Calculated properties

| Compound | System | Method | Remark | Result |
|---|---|---|---|---|
| a-InGaZnO<sub>4</sub> at a low density of 5.24 g/cm³ | O atom (neighbours Zn at 1.99 Å (which has 4 O), In at 2.14 Å (4 O), In at 2.16 Å (4 O), In at 2.38 Å (6 O); 2.74 Å from the defect) at an O vacancy (charge +1; the missing O was bonded to 2 In and 2 Zn; nearest metals In at 2.2 Å, Zn at 2.4 Å, In at 2.5 Å, Zn at 2.6 Å and Ga at 3.7 Å) | r2SCAN | a learned potential made the glass; this form is never the stable one in HSE06 | s-orbital spin population in the atom's PAW sphere 0.007 electrons; n<sub>p</sub>↑ − n<sub>p</sub>↓ within the atomic PAW sphere 0.043 electrons |
| a-InGaZnO (In:Ga:Zn = 1:4:1) | In atom (neighbours O at 2.00, 2.06, 2.07, 2.19 and 2.64 Å; nearest metal Ga at 3.27 Å; 4.62 Å from the defect) at an O vacancy holding two H (charge +1; as H2; the missing O was bonded to 1 In and 2 Ga; nearest metals Ga at 2.1 Å, In at 2.5 Å, Ga at 2.6 Å, Ga at 2.9 Å and Ga at 3.4 Å) | r2SCAN | a learned potential made the glass; this form is never the stable one in HSE06 | s-orbital spin population in the atom's PAW sphere 0.003 electrons; n<sub>p</sub>↑ − n<sub>p</sub>↓ within the atomic PAW sphere 0.001 electrons; d-orbital spin population in the atom's PAW sphere 0.000 electrons |
| Ga<sub>2</sub>O<sub>3</sub> with an amorphous structure | Ga atom (neighbours O at 1.89, 1.92, 2.09 and 2.09 Å; nearest metal Ga at 3.05 Å; 1.76 Å from the defect) with the most spin in its sphere at an O vacancy holding one H (charge 0; as H on metal; the missing O was bonded to 3 Ga; nearest metals Ga at 1.8 Å, Ga at 1.8 Å, Ga at 2.5 Å, Ga at 3.1 Å and Ga at 3.4 Å) | HSE06 on r2SCAN geometries | a learned potential made the glass; this form is never the stable one in HSE06 | s-orbital spin population in the atom's PAW sphere 0.141 electrons; n<sub>p</sub>↑ − n<sub>p</sub>↓ within the atomic PAW sphere 0.096 electrons; d-orbital spin population in the atom's PAW sphere 0.007 electrons |
| amorphous InZnO_x (In/Zn = 1/1) | O atom (neighbours Zn at 1.94 Å (which has 4 O), Zn at 1.96 Å (4 O), Zn at 2.04 Å (4 O), Zn at 2.05 Å (4 O); H at 2.23 Å; 2.23 Å from the defect) at interstitial H (charge 0; as H on metal; nearest metals Zn at 1.7 Å, In at 2.1 Å, Zn at 2.4 Å, Zn at 2.9 Å and In at 3.0 Å) | HSE06 on r2SCAN geometries | a learned potential made the glass; the structure isn't a minimum in HSE06; this form is never the stable one in HSE06 | s-orbital spin population in the atom's PAW sphere 0.007 electrons; n<sub>p</sub>↑ − n<sub>p</sub>↓ within the atomic PAW sphere 0.124 electrons |
| amorphous GaZnO_x (Ga/Zn = 1/1) | O atom (neighbours Ga at 1.81 Å (which has 4 O), Ga at 1.82 Å (3 O), Zn at 2.00 Å (5 O); 3.13 Å from the defect) at an O vacancy (charge +1; the missing O was bonded to 2 Ga and 1 Zn; nearest metals Ga at 1.9 Å, Zn at 2.2 Å, Ga at 2.9 Å, Ga at 3.0 Å and Ga at 3.6 Å) | r2SCAN | a learned potential made the glass; this form is never the stable one in HSE06 | s-orbital spin population in the atom's PAW sphere 0.004 electrons; n<sub>p</sub>↑ − n<sub>p</sub>↓ within the atomic PAW sphere 0.090 electrons |
| a-InGaZnO (In:Ga:Zn = 2:3:1) | In atom (neighbours O at 2.09, 2.11, 2.13 and 2.36 Å; nearest metal Ga at 3.09 Å; 1.88 Å from the defect) at an O vacancy (charge +1; the missing O was bonded to 1 In and 2 Ga; nearest metals Ga at 1.8 Å, In at 1.9 Å, Ga at 2.8 Å, Ga at 3.2 Å and Ga at 3.6 Å) | r2SCAN | a learned potential made the glass; this form is never the stable one in HSE06 | s-orbital spin population in the atom's PAW sphere 0.065 electrons; n<sub>p</sub>↑ − n<sub>p</sub>↓ within the atomic PAW sphere 0.058 electrons; d-orbital spin population in the atom's PAW sphere 0.007 electrons |
| amorphous GaZnO_x (Ga/Zn = 5/1) | Ga atom (neighbours O at 1.83, 1.89 and 1.90 Å; H at 1.57 Å; nearest metal Ga at 3.00 Å; 1.57 Å from the defect) at an O vacancy holding one H (charge 0; as H on metal; the missing O was bonded to 3 Ga; nearest metals Ga at 1.7 Å, Ga at 2.2 Å, Ga at 2.4 Å, Ga at 3.1 Å and Zn at 3.5 Å) | r2SCAN | a learned potential made the glass; this form is never the stable one in HSE06 | s-orbital spin population in the atom's PAW sphere -0.006 electrons; n<sub>p</sub>↑ − n<sub>p</sub>↓ within the atomic PAW sphere 0.003 electrons; d-orbital spin population in the atom's PAW sphere 0.012 electrons |